{"compound": "KIrCl₆", "space_group": "#15", "method": "r2SCAN+rVV10", "cohesive energy including spin-orbit coupling [eV/atom]": 2.99}
{"compound": "Nb6InSb", "space_group": "Pm-3", "method": "r²SCAN", "imaginary part of the interband dielectric function at 3 eV": 22, "imaginary part of the interband dielectric function at 5 eV": 9.7}
{"compound": "Ba₃ZrF₁₀", "space_group": "#63", "method": "r²SCAN", "atomic volume [Å³ per atom]": 15.9}
{"compound": "NdGa₂", "space_group": "#191", "method": "r²SCAN", "unscreened Drude plasma frequency ħω_p [eV]": 4.49, "lowest of the three principal unscreened plasma energies [eV]": 4.01, "energy of the lowest plasmon mode [eV]": 13.65, "solar absorptivity of the opaque material [%]": 51, "daylight transmittance of a 10 nm film [%]": 26, "hyperbolic bandwidth [eV]": 0.00}